a single Co adatom at a B step (with a triangular microfacet) of Ir(111) by DFT (PBEsol) (remark: the same calculation in r2SCAN+rVV10 missed its lab check on metal adatoms) → adsorption energy at the step's foot, from the free atom (negative if bound) -5.449 eV
a single Sb adatom at an A step (with a square microfacet) of Hf(0001) by RPBE (remark: not checked against measurements; the slab's magnetism may be an artefact) → adsorption energy at the step's foot, from the free atom (negative if bound) -4.421 eV
Au/Al(100), single adatom at a close-packed step by RPBE (remark: the same calculation in r2SCAN+rVV10 missed its lab check on metal adatoms) → adsorption energy at the step's foot, from the free atom (negative if bound) -3.386 eV
a single Zr adatom at a close-packed step of Ta(110) by DFT (PBEsol) (remark: the same calculation in r2SCAN+rVV10 missed its lab check on metal adatoms) → adsorption energy at the step's foot, from the free atom (negative if bound) -7.379 eV
isolated Ir atom adsorbed at the B-type ledge of Pd(111) (triangular microfacet geometry) by RPBE (remark: the same calculation in r2SCAN+rVV10 missed its lab check on metal adatoms; the adatom is metastable, as it's lower once it enters or rearranges the surface; the slab's magnetism may be an artefact) → adsorption energy at the step's foot, from the free atom (negative if bound) -4.729 eV
a single Zr adatom at an A step (with a square microfacet) of Re(0001) by r²SCAN+rVV10 (remark: this method missed its lab check on metal adatoms) → adsorption energy at the step's foot, from the free atom (negative if bound) -7.439 eV
single Zr atom adsorbed at an A-type, square-microfaceted step of Rh(111) by DFT (PBEsol) (remark: the same calculation in r2SCAN+rVV10 missed its lab check on metal adatoms) → adsorption energy at the step's foot, from the free atom (negative if bound) -9.303 eV
a single Zr adatom at an A step (with a square microfacet) of Co(0001) by RPBE (remark: the same calculation in r2SCAN+rVV10 missed its lab check on metal adatoms) → adsorption energy at the step's foot, from the free atom (negative if bound) -6.321 eV
a single Pd adatom at a B step (with a triangular microfacet) of Pt(111) by r²SCAN+rVV10 (remark: this method missed its lab check on metal adatoms; the slab's magnetism may be an artefact) → adsorption energy at the step's foot, from the free atom (negative if bound) -4.316 eV
Mg/Ag(100), single adatom at a close-packed step by DFT (PBEsol) (remark: the same calculation in r2SCAN+rVV10 missed its lab check on metal adatoms) → adsorption energy at the step's foot, from the free atom (negative if bound) -2.166 eV